DFT results

| Compound | Space group | observed | Theory | Bulk modulus B_0 [GPa] |
|---|---|---|---|---|
| Ba5CdAl5 | P-6m2 | - | r²SCAN | 27 |
| Mg11V6O26 | P-1 | - | r²SCAN+U | 89 |
| Hf5ZnSb3 | P63/mcm | - | r²SCAN+rVV10 | 133 |
| germanium(IV) sulfide (GeS2) | Pa-3 | GeS2 (amorphous): bulk modulus = 13.5 GPa | r²SCAN+rVV10 | 91 |
| ordered ZrSe0.5S2.5 | Pm | - | r²SCAN+rVV10 | 41 |
| V6MnGa | Pm-3 | - | r²SCAN | 167 |
| MnAs2O6 | P-31m | - | r²SCAN+U | 153 |
| TiW2Si6 | I4/mmm | - | r²SCAN | 201 |
| YBiSe2 | R-3m | - | r²SCAN+rVV10 | 50 |
| Pd3Se4 | C2/m | - | r²SCAN | 61 |
| LuCuO2 | R-3m | - | r²SCAN | 136 |
| Hf5Te4 | I4/m | - | r²SCAN+rVV10 | 88 |